Computed values

HgMgTe2 (I-42d), wavelength: 10600 by crystal optics for second-harmonic generation (r²SCAN+rVV10's bands, shifted to HSE06's gap) → walk-off angle ρ for the best phase-matched direction at 10600 nm 0.4 deg, Δn at 10600 nm 0.026, shortest phase-matching SHG output wavelength 2092 nm